MnNi6Cd (P-6m2) by r2SCAN meta-GGA => formation energy 0.01 eV atom⁻¹
Sc4In2GaN7 (I4mm) by vdW-DF2 (remark: doubtful: it includes the strain energy of another functional's geometry) => formation energy -1.12 eV atom⁻¹
Co1 Se2 Zn1 (P4̄m2, No. 115) by rVV10 => formation energy -0.19 eV atom⁻¹
Ba1 La2 O5 Pd1 (P4/mbm, No. 127) by SevenNet-0 (machine-learned potential) => formation energy -2.68 eV atom⁻¹
Co10 Cu1 Ni1 (Cm, No. 8) by DFT (PBEsol) => formation energy 0.03 eV atom⁻¹
Ag4 Cu5 (I4/m, No. 87) by r2SCAN meta-GGA => formation energy 0.14 eV atom⁻¹
Mg2 Pd9 Sc1 (R3̄m, No. 166) by DFT (PBEsol) => formation energy -0.38 eV atom⁻¹
C1 Ge2 Mn2 Zr2 (I4/mmm, No. 139) by HSE06 hybrid DFT (remark: doubtful: it includes the strain energy of another functional's geometry) => formation energy -0.42 eV atom⁻¹
Al5 Ir2 Ta1 (I4/mmm, No. 139) by BLYP (remark: doubtful: it includes the strain energy of another functional's geometry) => formation energy -0.61 eV atom⁻¹
Bi1 F7 Pb1 (P1̄, No. 2) by rVV10 => formation energy -2.14 eV atom⁻¹
Nb1 Ru1 Sc1 (Pmmm, No. 47) by DFT (PBEsol) => formation energy -0.26 eV atom⁻¹
H2 Mg2 O3 (P3̄m1, No. 164) by rev-vdW-DF2 => formation energy -2.16 eV atom⁻¹
VNi3Si2 (P-6m2) by RPA@PBEsol (remark: doubtful: it includes the strain energy of another functional's geometry) => formation energy -0.20 eV atom⁻¹
Al1 As2 In4 N3 (Cm, No. 8) by r2SCAN+SOC (remark: doubtful: it includes the strain energy of another functional's geometry) => formation energy -0.24 eV atom⁻¹
Na1 Rh1 Se2 (R3̄m, No. 166) by r2SCAN meta-GGA => formation energy -0.84 eV atom⁻¹
Ag1 Nb2 Pd3 (P4mm, No. 99) by DFT-LDA (remark: doubtful: it includes the strain energy of another functional's geometry) => formation energy -0.22 eV atom⁻¹